First-principles data

r2SCAN + T-matrix run on InAs, H on the As site, charge +2, H relaxed off the site, like an interstitial beside a vacancy (remark: not checked against measurements; the defect's scattering is probably a little low; a charged defect's resonance can depend on the cell's size; the host's gap nearly or wholly closes in this functional) finished: f_res,min from the phonon scattering phase shifts, sharp or broad resonance = 1.3 THz
HSE06 (relaxed in HSE06) + transition-state theory with r2SCAN prefactors run on a-In-Ga-Zn-O (In:Ga:Zn = 2:3:1) containing an Cl_i defect, mean over sites (remark: a learned potential made the glass; not checked against measurements; a lower hop is often missed; one hop doesn't show how mobile it is) finished: decimal logarithm of the per-second rate for Cl hopping to another site over the lowest barrier, charge -1, at 100 °C = -2.4, decimal logarithm of the per-second rate for Cl hopping to another site over the lowest barrier, charge -1, at 250 °C = 1.9, decimal logarithm of the per-second rate for Cl hopping to another site over the lowest barrier, charge -1, at 400 °C = 4.4
RPBE + transition-state theory with a kT/h prefactor run on regular Si-Ge bond near the interface of SiO2 on Ge(001), 0.2 Å into the amorphous SiO2 from interface 2, total charge 0, reaction: Si-Ge + HF → Si-F + H-Ge (remark: one path at one site in one model; an end point may not be fully relaxed; not checked against measurements) finished: log10(k_rev/s⁻¹) with zero-point energy correction at 125 °C = -4.8, log10(k_rev/s⁻¹) with zero-point energy correction at 400 °C = 2.7
PBEsol ΔSCF on r2SCAN+rVV10 geometries run on hydroxylated m-ZrO2(001) slab with 7.5 bridge-bonded OH per nm² of surface, surface Zr atom (bonded to 6 O, and to O of the adsorbate; 1.1 Å below the adsorbate-free surface's top heavy atom) beside reacted acetylacetone (enol) (split into C5H7O2 (on Zr) and H (on O)), coverage 0.93 per nm² (remark: its lab check passed, but had no case like this; other products may be lower; less sure for a transition metal in a compound) finished: ΔBE(Zr 3d5/2) vs. the substrate peak = 0.27 eV
optB88-vdW//rev-vdW-DF2 run on CH3 on Mo(321) in the presence of preadsorbed acac (1.8 ligands/nm²), 1.67 nm² cell, acac: acetylacetonate (remark: the same calculation in rev-vdW-DF2 missed its lab check on clean surfaces; the layer has a lower arrangement that the search missed) finished: adsorption energy (negative values indicate binding) = -2.75 eV
r2SCAN ΔSCF on r2SCAN+rVV10 geometries run on α-cristobalite SiO2(101) with 4.9 single silanols per nm², Mg atom (in C5H5MgO3; bonded to C, and to 4 O of the surface) of the adsorbed product of the step O-Mg(C5H5)* + O3 → O-Mg(C5H5O3)* (earlier: MgCp2 binds at O-H and loses Cp as CpH), coverage 0.61 per nm² (remark: not checked against measurements; the product may have lower forms) finished: Mg 2p3/2 XPS shift relative to Mg bonded to 10 C in magnesocene vapor = -0.75 eV, initial-state part of the Mg 2p3/2 shift (relative to Mg bonded to 10 C in gaseous MgCp2) = -0.26 eV, final-state (screening) part of the Mg 2p3/2 shift (relative to Mg bonded to 10 C in gaseous MgCp2) = -0.49 eV
HSE06 run on amorphous InGaZnO4 capped with amorphous SiO2, O atom (bonded to 1 Zn at 1.98 Å and 2 In at 2.01 to 2.03 Å; 3.0 Å from the defect's centre; 1.0 Å into the amorphous InGaZnO4 from the interface) at an O vacancy (charge 0; 2.2 Å into the amorphous InGaZnO4 from the interface) in a stack (remark: one small model of the interface) finished: IAO-derived net atomic charge q(O) in the ground state = -0.99 e
r2SCAN with half a core hole run on low-density a-InGaZnO4 model with ρ = 5.53 g·cm⁻³, O atom (neighbours Ga at 1.88 Å (which has 4 O), In at 2.04 Å (4 O), In at 2.07 Å (5 O); 2.35 Å from the defect) at an O vacancy (charge +2; the missing O was bonded to 2 In and 1 Ga; nearest metals In at 2.1 Å, In at 2.5 Å, Ga at 2.6 Å, Ga at 3.2 Å and Zn at 3.6 Å), 1 eV broadening, energy scale calibrated to ZnO's measured peak (remark: such values missed their lab check; a learned potential made the glass; includes a lasting rearrangement of the glass) finished: rising-edge energy at 0.25 Mb in the O K-edge absorption spectrum = 531.78 eV, O K-edge XAS intensity-weighted average energy (IWAE, 528–548 eV) = 538.80 eV, 1st peak energy in O K-XANES (of 3 peaks) = 535.3 eV, absorption peak position E_peak at the O K edge (peak 2 of 3) = 537.4 eV, position of the 3rd of 3 oxygen K-edge X-ray absorption peaks = 542.1 eV
optB88-vdW//rev-vdW-DF2 run on N2H4 adsorbed on Ru(0001) precovered with 1.3 dmbd per nm², 1.59 nm² cell, dmbd: 2,3-dimethylbutadiene (remark: the same calculation in rev-vdW-DF2 missed its lab check on clean surfaces) finished: adsorption energy (negative values indicate binding) = -1.42 eV
r2SCAN+rVV10//rev-vdW-DF2 run on adsorbed CHCHCHCHCCH on Hf/N-terminated HfN(100) (remark: the same calculation in rev-vdW-DF2 missed its lab check) finished: reaction energy of formation from gaseous CH4 and gaseous H2 = 6.92 eV
r2SCAN+rVV10 on r2SCAN geometries run on interstitial Ru in amorphous TiSi2O6, charge +3, Fermi level at mid-gap, mean over cells' lowest sites (remark: not checked against measurements; a learned potential made the glass) finished: heat of solution relative to bulk Ru = 3.19 eV, formation energy with μ_Ru set to the energy of an isolated Ru atom = -3.48 eV
HSE06 run on α-Al2O3 in R-3c, interstitial Ir, in its lowest form at each charge (remark: the same atoms are lower as another defect; not checked against measurements) finished: E_f(strained) − E_f(unstrained) for q = +3 at E_F = E_VBM, hydrostatic ΔV/V_0 = -1.5% = 487 meV, E_f(strained) − E_f(unstrained) for q = +3 at E_F = E_VBM, hydrostatic ΔV/V_0 = +1.5% = -470 meV, change in defect formation energy at -2% biaxial strain in the (001) plane for charge state +3, with the Fermi level at the VBM = 708 meV, change in defect formation energy at +2% biaxial strain in the (001) plane for charge state +3, with the Fermi level at the VBM = -76 meV, change in defect formation energy at -1% strain under uniaxial stress along [100] for charge state +3, most favorable orientation, Fermi level at the VBM = 127 meV, change in defect formation energy at +1% strain under uniaxial stress along [100] for charge state +3, most favorable orientation, Fermi level at the VBM = -12 meV